formula & symmetry & system & theory & remark & result \\
\hline
PSb$_3$Zr$_5$ & P6$_3$/mcm, No. 193 & neutral Sb-on-Zr antisite defect (17-fold site), 36-site supercell & DFT-HSE06 & - & near-Fermi-level density of states (DOS, window half-width ≈ 0.4 eV) 0.449 states/eV per atom \\
strontium aluminum oxide (Sr$_2$AlO$_4$) & I4/mmm, No. 139 & (100)-oriented surface, 9.4 Å thin film & DFT-r2SCAN & - & work function φ 5.0 eV \\
fluorite-type mercury(II) fluoride (110) surface & - & 15.7 Å thin film & BEEF-vdW & doubtful: it includes the strain energy of another functional's geometry & surface energy per unit area 0.4 J/m² \\
Ba-Ag-Sn compound BaAg$_2$Sn$_3$ & P6/mmm, No. 191 & neutral Ag vacancy, 36-site supercell & DFT-r2SCAN & - & mean outward displacement of first-shell atoms from the defect site -0.043 angstrom; maximum atomic displacement in the host lattice 0.147 angstrom \\